First-principles data

scalar-relativistic r2SCAN gives an isolated pair of neutral S and Mo atoms (lowest electronic state found, spin-unrestricted) an expectation value of S² (0.5 Å apart) of 0.00, an expectation value of S² (0.6 Å apart) of 2.00, an expectation value of S² (0.7 Å apart) of 2.01, an expectation value of S² (0.8 Å apart) of 2.01, an expectation value of S² (0.9 Å apart) of 2.01 and an expectation value of S² (1 Å apart) of 0.00. scalar-relativistic r2SCAN predicts that the As–Lu pair (neutral atoms, isolated) (lowest electronic state found, spin-unrestricted) has an expectation value of S² (0.35 Å apart) of 2.01, an expectation value of S² (0.4 Å apart) of 0.00, an expectation value of S² (0.45 Å apart) of 0.00, an expectation value of S² (0.5 Å apart) of 0.00, an expectation value of S² (0.6 Å apart) of 2.00 and an expectation value of S² (0.7 Å apart) of 2.01. scalar-relativistic r2SCAN gives the C–Ba pair (neutral atoms, isolated) (lowest electronic state found, spin-unrestricted) an expectation value of S² (1.6 Å apart) of 0.00, an expectation value of S² (1.8 Å apart) of 0.00 and an expectation value of S² (2 Å apart) of 2.01. scalar-relativistic r2SCAN gives the Li–Os pair (neutral atoms, isolated) (lowest electronic state found, spin-unrestricted) an expectation value of S² (0.125 Å apart) of 0.75, an expectation value of S² (0.15 Å apart) of 0.75, an expectation value of S² (0.2 Å apart) of 0.75, an expectation value of S² (0.25 Å apart) of 0.75, an expectation value of S² (0.3 Å apart) of 0.75 and an expectation value of S² (0.35 Å apart) of 0.75. scalar-relativistic r2SCAN predicts that the Xe–La pair (neutral atoms, isolated) (lowest electronic state found, spin-unrestricted) has an expectation value of S² (0.8 Å apart) of 8.80, an expectation value of S² (0.9 Å apart) of 3.82, an expectation value of S² (1 Å apart) of 0.77, an expectation value of S² (1.1 Å apart) of 0.76, an expectation value of S² (1.2 Å apart) of 0.76 and an expectation value of S² (1.3 Å apart) of 1.11. scalar-relativistic r2SCAN predicts that an isolated pair of neutral Os atoms (lowest electronic state found, spin-unrestricted) has an expectation value of S² (0.45 Å apart) of 2.01, an expectation value of S² (0.5 Å apart) of 2.00, an expectation value of S² (0.6 Å apart) of 2.01, an expectation value of S² (0.7 Å apart) of 12, an expectation value of S² (0.8 Å apart) of 12 and an expectation value of S² (0.9 Å apart) of 12. scalar-relativistic r2SCAN gives the Na–Xe pair (neutral atoms, isolated) (lowest electronic state found, spin-unrestricted) an expectation value of S² (3.25 Å apart) of 0.75, an expectation value of S² (3.5 Å apart) of 0.75 and an expectation value of S² (3.75 Å apart) of 0.75. scalar-relativistic r2SCAN gives the Cr–Kr pair (neutral atoms, isolated) (lowest electronic state found, spin-unrestricted) an expectation value of S² (2 Å apart) of 12, an expectation value of S² (2.2 Å apart) of 12, an expectation value of S² (2.4 Å apart) of 12, an expectation value of S² (2.6 Å apart) of 12, an expectation value of S² (2.8 Å apart) of 12 and an expectation value of S² (3 Å apart) of 12. scalar-relativistic r2SCAN predicts that the Ar–Sc pair (neutral atoms, isolated) (lowest electronic state found, spin-unrestricted) has an expectation value of S² (1.1 Å apart) of 3.89, an expectation value of S² (1.2 Å apart) of 0.75, an expectation value of S² (1.3 Å apart) of 0.75, an expectation value of S² (1.4 Å apart) of 0.76, an expectation value of S² (1.5 Å apart) of 0.76 and an expectation value of S² (1.6 Å apart) of 0.77. scalar-relativistic r2SCAN gives the P–Mn pair (neutral atoms, isolated) (lowest electronic state found, spin-unrestricted) an expectation value of S² (0.5 Å apart) of 2.01, an expectation value of S² (0.6 Å apart) of 2.01, an expectation value of S² (0.7 Å apart) of 2.01, an expectation value of S² (0.8 Å apart) of 2.01, an expectation value of S² (0.9 Å apart) of 0.00 and an expectation value of S² (1 Å apart) of 0.00. scalar-relativistic r2SCAN gives the Na–Zr pair (neutral atoms, isolated) (lowest electronic state found, spin-unrestricted) an expectation value of S² (1.1 Å apart) of 0.79, an expectation value of S² (1.2 Å apart) of 3.92, an expectation value of S² (1.3 Å apart) of 3.92, an expectation value of S² (1.4 Å apart) of 3.84, an expectation value of S² (1.5 Å apart) of 3.84 and an expectation value of S² (1.6 Å apart) of 3.84. scalar-relativistic r2SCAN gives the Li–Ru pair (neutral atoms, isolated) (lowest electronic state found, spin-unrestricted) an expectation value of S² (0.1 Å apart) of 0.75, an expectation value of S² (0.125 Å apart) of 0.75, an expectation value of S² (0.15 Å apart) of 0.75, an expectation value of S² (0.2 Å apart) of 0.75, an expectation value of S² (0.25 Å apart) of 0.75 and an expectation value of S² (0.3 Å apart) of 0.75.